Calculated properties

According to r2SCAN meta-GGA, an O atom (neighbours Zn at 2.02 Å (which has 4 O), In at 2.20 Å (6 O), In at 2.23 Å (5 O), In at 2.31 Å (6 O); 2.59 Å from the defect) at an O vacancy holding one H (charge -1; as H on metal; the missing O was bonded to 2 In and 2 Zn; nearest metals In at 2.0 Å, Zn at 2.0 Å, In at 2.5 Å, Zn at 2.8 Å and Ga at 3.6 Å) in InGaZnO4 in the amorphous phase (remark: not checked against measurements; a learned potential made the glass; it may ionize in a larger cell; metals trap two of the electrons, and in HSE06 such forms are almost never as stable as charge +1; without the cell's charged background, about 0.2 eV higher per unit of positive charge; with the core hole its sign may differ) has an initial-state ΔBE(O 1s) vs. the O mean in the defect-free film of 0.12 eV and a defect-induced initial-state shift in the O 1s binding energy of the same atom of 0.39 eV.